{"formula": "OH-terminated amorphous SiO₂ (4.1 OH nm⁻²)", "case": "reaction (O)2Sn(NMe2)2* + H2O → (O)2Sn(NMe2)(OH)* + HNMe2 (co-reactant's ligand exchange; following O-H* + Sn(NMe2)4 → O-Sn(NMe2)3* + HNMe2 and then O-H* + O-Sn(NMe2)3* → (O)2Sn(NMe2)2* + HNMe2; the grafted Sn is bonded to two O of the surface), 1.45 nm² supercell", "xc": "r²SCAN+rVV10", "remark": "one patch of a glass that a learned potential made", "ε_HOMO of the starting slab relative to the vacuum level [eV]": -5.63, "E_LUMO of the slab vs. vacuum (before the step) [eV]": -2.36, "change in the slab's outward dipole per supercell on going from the initial surface to the saddle point [e Å]": -0.21}
{"formula": "(2×1) Ge(100) with one bromine atom chemisorbed on each atom of the surface dimers", "case": "etch step (*Ge)GeBr3 + HBr(g) → *GeH + GeBr4(g) (HBr breaking the last Ge-Ge back bond; once the site has reacted with 2 HBr), 1.28 nm² surface cell", "xc": "r²SCAN+rVV10", "remark": "includes the strain of a crowded layer; its k-points omit Γ, so the gap may be too wide; may include the relief of strain in an etched pit", "slab HOMO energy vs. vacuum after reaction, with any gas-phase product removed [eV]": -6.05, "bottom of the slab's unoccupied states relative to vacuum at the end of the step, with any evolved gas removed [eV]": -4.65}
{"formula": "H-terminated Si(110) (one H per surface Si atom)", "case": "etch step (*Si)(*SiH)SiF2 + HF(g) + HF(g) → (*Si)SiF3 + *SiH2 + HF(g) (HF breaking the Si-Si chain bond, with a second HF as the proton's relay; once the site has reacted with 1 HF), 1.25 nm² surface cell", "xc": "r²SCAN+rVV10", "remark": "its k-points omit Γ, so the gap may be too wide", "position of the slab's highest filled level prior to reaction, with the vacuum level set to zero [eV]": -5.50, "energy of the lowest unoccupied state of the initial slab, referenced to vacuum [eV]": -3.45}